Calculated properties

Si vacancy near the interface of SiO2 on 4H-SiC(11-20), 3.8 Å into the 4H-SiC from interface 2, at a site bonded to 4 C
functional: TASK
remark: one site in one model; the defect moves or rebonds away from this site; the same calculation in HSE06 missed its lab check
ε(+2/+1) − E$_{VBM}$, 4H-SiC: 1.02 eV
ε(+1/0) − E$_{VBM}$, 4H-SiC: 1.86 eV
ε(0/-1) − E$_{VBM}$, 4H-SiC: 0.91 eV